Computed values

formula  case  method  remark  result
clean (0001) facet of Ru  reaction Co(iPr-amd)2 → C16H33CoN4* + H* (by C-H scission; Co(iPr-amd)2 = bis(N,N'-diisopropylacetamidinato)cobalt), in-plane cell area 1.57 nm²  r2SCAN+rVV10  -  q_Bader of the reacting Ru atom at the transition state 0.08 e; q_Bader of the reacting C atom at the transition state -0.16 e; q_Bader of the reacting H atom at the transition state -0.04 e
disordered RuO2/Ru(0001) with 3.8 OH nm⁻², a stand-in for ruthenium's native oxide  reaction RuCpEt(CO)2 → C9H9O2Ru* + H* (by C-H scission; RuCpEt(CO)2 = dicarbonyl(cyclopentadienyl)(ethyl)ruthenium), in-plane cell area 1.57 nm²  r2SCAN+rVV10  one patch of a glass that a learned potential made  q_Bader of the reacting Ru atom at the transition state 1.03 e; q_Bader of the reacting O atom at the transition state -0.89 e; q_Bader of the reacting C atom at the transition state -0.13 e; q_Bader of the reacting H atom at the transition state 0.35 e